[BLYP] orthorhombic PtAgCuAl3 (Pmm2, no. 25), Mn atom occupying a Cu lattice site (Mn_Cu), 1-in-4 replacement: DOS near EF (about ±0.4 eV) = 0.442 states/eV per atom, electron spin polarization in an energy window around EF = -11.01 %, M_tot per cell = 2.601 μ_B, max. atomic spin moment ms = 2.848 μ_B
[PBEsol] La6NbO12 (R-3): DOS near EF (about ±0.4 eV) = 0.838 states/eV per atom
[PBEsol] Sr2ZnGa4Ge3 (P-4m2), neutral Ge-on-Ga antisite (site 3 of 3), 30-atom cell: DOS near EF (about ±0.4 eV) = 0.293 states/eV per atom
[r²SCAN] Ni2InSn3 (P42/mcm): DOS near EF (about ±0.4 eV) = 0.339 states/eV per atom
[r²SCAN] orthorhombic HfWSi (Pnma, no. 62), Sn atom occupying a Si lattice site (Sn_Si), 1-in-8 replacement: DOS near EF (about ±0.4 eV) = 0.378 states/eV per atom
[HSE06] tetragonal Pt5Pd (P4/mmm, no. 123), Li atom occupying a Pd lattice site (Li_Pd), 1-in-4 replacement: DOS near EF (about ±0.4 eV) = 1.036 states/eV per atom
[r²SCAN] tetragonal Y2TaPt9 (P4/mmm, no. 123), Zr atom occupying an Y lattice site (Zr_Y), 1-in-4 replacement: DOS near EF (about ±0.4 eV) = 0.228 states/eV per atom
[HISS+SOC] Ba3YHf2O9 (P-3m1), neutral Ba vacancy (site 2 of 2), 30-atom cell: DOS near EF (about ±0.4 eV) = 0.533 states/eV per atom
[r²SCAN+SOC] rhombohedral ordered Ag3In0.5Al0.5 (R-3, no. 148): DOS near EF (about ±0.4 eV) = 0.262 states/eV per atom
[HSE12s] Ca2Cu4PtGe3 (P-4m2): DOS near EF (about ±0.4 eV) = 0.307 states/eV per atom
[HSE06] orthorhombic Ta2Rh3 (Fdd2, no. 43), neutral interstitial O atom (O_i), cell size N_atoms = 30: DOS near EF (about ±0.4 eV) = 0.423 states/eV per atom
[vdW-DF3-opt1] cubic BaPdSi (P2_13, no. 198), Ge atom occupying a Si lattice site (Ge_Si), 1-in-8 replacement: DOS near EF (about ±0.4 eV) = 0.346 states/eV per atom
[r²SCAN] Cu3Au-type VIr3: DOS near EF (about ±0.4 eV) = 0.575 states/eV per atom
[HSE06] tetragonal Ce2Pt2In (P4/mbm, no. 127) (remark: doubtful: the average over energy may be far from the value at the Fermi level itself, and can even change the other way): DOS near EF (about ±0.4 eV) = 0.942 states/eV per atom
[r²SCAN] orthorhombic FeNiGe4 (Cmmm, no. 65): DOS near EF (about ±0.4 eV) = 0.228 states/eV per atom, electron spin polarization in an energy window around EF = 33.09 %, max. atomic spin moment ms = 1.190 μ_B
[r²SCAN] monoclinic HfTa3V4C8 (Pm, no. 6): DOS near EF (about ±0.4 eV) = 0.413 states/eV per atom